HSE06 hybrid DFT gives Zr-site Pb (Pb_Zr) in monoclinic ZrO2 (charge -1, spin 1/2, about C1 symmetry, nucleus: Zr with 7 O at 2.00 to 2.28 Å, 3.95 Å from the atom with the most spin) (remark: this charge is never the stable one; the isotropic part lacks core polarization) a ⁹¹Zr dipolar hyperfine term T (A∥ = a_iso + 2T) of -1.08 MHz.